DFT results

| Crystal | Space group | Method | ΔEf [eV atom⁻¹] |
|---|---|---|---|
| La₁₀Bi₈O₂₇ | P1, triclinic | r²SCAN | -2.7 |